DFT results

In5GaSb6 in #5; MACE-MPA-0 (machine-learned potential); energy of formation: -0.12 eV/atom
Fe7Co in #139; MS0 (remark: doubtful: it includes the strain energy of another functional's geometry); energy of formation: -0.05 eV/atom
ordered Cs0.2Rb0.8F in #12; r²SCAN; energy of formation: -2.87 eV/atom
Zr3O in P-31c; WC (remark: doubtful: it includes the strain energy of another functional's geometry); energy of formation: -1.52 eV/atom
Ag2GaBS4 in #82; GGA-PBEsol; energy of formation: -0.42 eV/atom
Sr4MgZnAs4 in Cm; HSE; energy of formation: -1.15 eV/atom
ordered CsK0.5Rb0.5Te3 in #8; r²SCAN; energy of formation: -0.89 eV/atom
A15 Nb3Pt in #223; SevenNet-0 (machine-learned potential); energy of formation: -0.40 eV/atom
Ba3Mg2Cd2Au4 in #44; GGA-PBEsol; energy of formation: -0.56 eV/atom
In5Sb2PS3 in #25; r²SCAN; energy of formation: -0.42 eV/atom
RuRhTe4 in #14; MACE-MPA-0 (machine-learned potential); energy of formation: -0.42 eV/atom
LaNiN in #131; r²SCAN; energy of formation: -0.96 eV/atom
In5AlP4Sb2 in Cm; GGA-PBEsol; energy of formation: -0.15 eV/atom
IrNiSi4 in #166; GGA-PBEsol; energy of formation: -0.49 eV/atom
AgRhAl4Cu4 in P4/m; HSE (remark: doubtful: it includes the strain energy of another functional's geometry); energy of formation: -0.43 eV/atom
EuTiO3Cl in #12; r²SCAN; energy of formation: -3.14 eV/atom